formula; space group; functional; result
Mg2Pd3Ag; Cmmm; r2SCAN; "⟨q_Bader⟩(Mg) 1.59 e; ⟨q_Bader⟩(Pd) -0.99 e; ⟨q_Bader⟩(Ag) -0.21 e"
A15 IrMo₃; -; r2SCAN; "⟨q_Bader⟩(Mo) 0.50 e; ⟨q_Bader⟩(Ir) -1.49 e"
Na₃AgC₂O₆; C2/m; r2SCAN; "⟨q_Bader⟩(Na) 0.90 e; ⟨q_Bader⟩(Ag) 0.70 e; ⟨q_Bader⟩(C) 2.33 e; ⟨q_Bader⟩(O) -1.34 e"
α-cobalt(II) sulfate; -; r²SCAN+U; "⟨q_Bader⟩(Co) 1.52 e; ⟨q_Bader⟩(S) 4.10 e; ⟨q_Bader⟩(O) -1.40 e"
DyCuIn; P-62m; r2SCAN; "⟨q_Bader⟩(Dy) 1.48 e; ⟨q_Bader⟩(Cu) -1.01 e; ⟨q_Bader⟩(In) -0.48 e"
La-Ni-Pt-Sn compound La₂Ni₃PtSn₄; P-4m2; r2SCAN; "⟨q_Bader⟩(La) 1.55 e; ⟨q_Bader⟩(Ni) -0.58 e; ⟨q_Bader⟩(Pt) -1.27 e; ⟨q_Bader⟩(Sn) -0.03 e"
ordered LaIn₀.₅Al₂.₅; Amm2; r2SCAN; "⟨q_Bader⟩(La) 1.27 e; ⟨q_Bader⟩(In) -0.87 e; ⟨q_Bader⟩(Al) -0.34 e"
Hf5Ti5Sn6; Amm2; r2SCAN; "⟨q_Bader⟩(Hf) 1.00 e; ⟨q_Bader⟩(Ti) 1.01 e; ⟨q_Bader⟩(Sn) -1.68 e"
γ-Zn₁₁Rh₂; -; r2SCAN; "⟨q_Bader⟩(Rh) -0.86 e; ⟨q_Bader⟩(Zn) 0.16 e"
Nb2NiCu; P4/mmm; r2SCAN; "⟨q_Bader⟩(Nb) 0.71 e; ⟨q_Bader⟩(Ni) -0.76 e; ⟨q_Bader⟩(Cu) -0.66 e"
Ni₃P₂Se₈; P-3m1; r²SCAN+rVV10; "⟨q_Bader⟩(Ni) 0.44 e; ⟨q_Bader⟩(P) 0.51 e; ⟨q_Bader⟩(Se) -0.29 e"
Zr5As3S; P63/mcm; r2SCAN; "⟨q_Bader⟩(Zr) 1.31 e; ⟨q_Bader⟩(As) -1.71 e; ⟨q_Bader⟩(S) -1.46 e"
hureaulite (Mn₅(HPO₄)₂(PO₄)₂·4H₂O); -; r²SCAN+U; "⟨q_Bader⟩(Mn) 1.61 e; ⟨q_Bader⟩(H) 0.64 e; ⟨q_Bader⟩(P) 3.87 e; ⟨q_Bader⟩(O) -1.50 e"
Sr₂PH; P2₁/c; r2SCAN; "⟨q_Bader⟩(Sr) 1.43 e; ⟨q_Bader⟩(P) -2.06 e; ⟨q_Bader⟩(H) -0.79 e"
Sc2Rh5Ir; Pbam; r2SCAN; "⟨q_Bader⟩(Sc) 1.62 e; ⟨q_Bader⟩(Rh) -0.50 e; ⟨q_Bader⟩(Ir) -0.72 e"
Zr-Ni-Ir-In compound ZrNiIrIn; F-43m; r2SCAN; "⟨q_Bader⟩(Zr) 1.67 e; ⟨q_Bader⟩(Ni) -0.37 e; ⟨q_Bader⟩(Ir) -1.72 e; ⟨q_Bader⟩(In) 0.42 e"